First-principles data

[r2SCAN+rVV10] hexagonal V2AlC(0001) on a rhombohedral HgIn(01-12) substrate: work of separation (WoS) = 3.06 J m-2, d_min (film–substrate) = 2.74 Å, contact potential across the interface = 0.837 eV
[r2SCAN+rVV10] A15 Nb3Au(100) on an orthorhombic CaMnO3(010) substrate (remark: this method failed a lab check: work of separation): work of separation (WoS) = 5.70 J m-2
[r2SCAN+rVV10] I4/mmm TiAl3(001) on Pnma CaTiO3(010) (remark: this method failed a lab check: work of separation): work of separation (WoS) = 2.38 J m-2
[r2SCAN+rVV10] R-3c Ti2O3(01-12) on P-31m Ta2N(10-10): work of separation (WoS) = 3.67 J m-2, d_min (film–substrate) = 2.06 Å, contact potential across the interface = -1.46 eV
[r2SCAN+rVV10] orthorhombic V6Si5(110) on an orthorhombic Ca2Ge(100) substrate, coincidence cell 2 (remark: this method failed a lab check: work of separation): work of separation (WoS) = 1.78 J m-2
[r2SCAN+rVV10] hexagonal Cd(0001) on an orthorhombic SrZnO2(001) substrate (remark: this method failed a lab check: work of separation): work of separation (WoS) = 0.872 J m-2
[r2SCAN+rVV10] R-3m KLaO2(10-11) on Pnnm CaCl2(100): work of separation (WoS) = 0.836 J m-2, d_min (film–substrate) = 2.18 Å, interface dipole Δ = -3.79 eV
[r2SCAN+rVV10] Fm-3m Ag(100) on I-43m Ca4Al6O13(100), fit 2 (remark: this method failed a lab check: work of separation): work of separation (WoS) = 0.553 J m-2
[r2SCAN+rVV10] Pm-3m LaPd3(110) on P-4m2 InGaP2(100) [zincblende (110)] (remark: this method failed a lab check: work of separation): work of separation (WoS) = 2.43 J m-2
[r2SCAN+rVV10] cubic InP(110) on an orthorhombic Ag2SO4(011) substrate: work of separation (WoS) = 1.17 J m-2, d_min (film–substrate) = 2.19 Å, interface dipole Δ = 0.0538 eV
[r2SCAN+rVV10] rhombohedral KPrS2(0001) on a zircon-type TbVO4(100) substrate: work of separation (WoS) = 0.274 J m-2, d_min (film–substrate) = 2.74 Å, interface dipole Δ = -2.20 eV
[r2SCAN+rVV10] Pm-3m MgAg(111) on P63/mmc Cd(0001): work of separation (WoS) = 1.58 J m-2, d_min (film–substrate) = 2.82 Å, contact potential across the interface = 0.0955 eV
[r2SCAN+rVV10] cubic SrSe(100) on a tetragonal AgAlSe2(101) substrate: work of separation (WoS) = 0.450 J m-2, d_min (film–substrate) = 2.43 Å, interface dipole Δ = -0.946 eV
[r2SCAN+rVV10] cubic CoGa(110) on a monoclinic LuTaO4(010) substrate (remark: this method failed a lab check: work of separation): work of separation (WoS) = 0.369 J m-2
[r2SCAN+rVV10] hexagonal MoC(10-10) on a monoclinic MgGeO3(110) substrate, coincidence cell 2 (remark: this method failed a lab check: work of separation): work of separation (WoS) = 0.782 J m-2
[r2SCAN+rVV10] P63mc ZnO(0001)A on F-43m BAs(111)B: work of separation (WoS) = 3.50 J m-2, d_min (film–substrate) = 1.40 Å, interface dipole Δ = -1.07 eV
[r2SCAN+rVV10] cubic Fe(100) on a marcasite-type CuSe2(101) substrate: work of separation (WoS) = 2.68 J m-2, d_min (film–substrate) = 2.37 Å, contact potential across the interface = -1.30 eV
[r2SCAN+rVV10] tetragonal Ba2CaWO6(110) on a monoclinic Ga2O3(100) substrate: work of separation (WoS) = 1.51 J m-2, d_min (film–substrate) = 2.03 Å, interface dipole Δ = -1.69 eV
[r2SCAN+rVV10] P-6m2 ZrTe(10-10) on P42/mnm FeGa3(001) (remark: this method failed a lab check: work of separation): work of separation (WoS) = 0.728 J m-2
[r2SCAN+rVV10] trigonal Si3N4(10-10) on a monoclinic Ga2O3(100) substrate: work of separation (WoS) = 1.73 J m-2, d_min (film–substrate) = 1.60 Å, interface dipole Δ = 0.481 eV
[r2SCAN+rVV10] Al(001) on AlF3(01−12) (rhombohedral trifluoride structure) (remark: this method failed a lab check: a work of adhesion's change between two substrates): interfacial cleavage energy = 0.380 J m-2, Wad (capped at 2γ_metal) = 0.380 J m-2, wetting angle = 133 °
[r2SCAN+rVV10] R3m NiS(02-21) on Cmcm CaAg(001): work of separation (WoS) = 2.27 J m-2, d_min (film–substrate) = 2.50 Å, contact potential across the interface = 2.22 eV
[r2SCAN+rVV10] cubic CaSe(100) on a cubic GaAs(100) substrate, coincidence cell 2: work of separation (WoS) = 0.754 J m-2, d_min (film–substrate) = 2.75 Å, interface dipole Δ = -1.15 eV
[r2SCAN+rVV10] hexagonal Mo2GaC(0001) on a rhombohedral CrBr3(0001) substrate (remark: this method failed a lab check: work of separation): work of separation (WoS) = 1.58 J m-2
[r2SCAN+rVV10] hexagonal WS2(0001) on a tetragonal CuBSe2(101) substrate: work of separation (WoS) = 0.382 J m-2, d_min (film–substrate) = 2.27 Å, interface dipole Δ = -0.283 eV
[r2SCAN+rVV10] orthorhombic Bi2O2S(021) on a cubic Ge(111) substrate, coincidence cell 2: work of separation (WoS) = 1.02 J m-2, d_min (film–substrate) = 1.82 Å, interface dipole Δ = -1.43 eV
[r2SCAN+rVV10] rhombohedral CaCN2(01-12) on a rock-salt LiF(100) substrate: work of separation (WoS) = 0.566 J m-2, d_min (film–substrate) = 2.19 Å, interface dipole Δ = 0.231 eV
[r2SCAN+rVV10] rhombohedral RbLaS2(0001) on a rhombohedral SbI3(0001) substrate: work of separation (WoS) = 0.189 J m-2, d_min (film–substrate) = 3.79 Å, interface dipole Δ = -1.60 eV
[r2SCAN+rVV10] hexagonal AlB2(10-12) on a cubic TiN(100) substrate: work of separation (WoS) = 1.86 J m-2, d_min (film–substrate) = 1.55 Å, contact potential across the interface = 2.14 eV
[r2SCAN+rVV10] Bi(0001) on top of Ta-terminated Ta2N(10−11): interfacial cleavage energy = 2.72 J m-2, Wad (capped at 2γ_metal) = 0.622 J m-2, wetting angle = 0 °, equilibrium interfacial distance d0 = 1.30 Å
[r2SCAN+rVV10] rhombohedral NaYS2(10-14) on a cubic CaS(100) substrate: work of separation (WoS) = 1.23 J m-2, d_min (film–substrate) = 2.78 Å, interface dipole Δ = 0.312 eV
[r2SCAN+rVV10] orthorhombic IrSi(010) on a trigonal Ta2C(0001) substrate: work of separation (WoS) = 5.32 J m-2, d_min (film–substrate) = 2.57 Å, contact potential across the interface = -0.0909 eV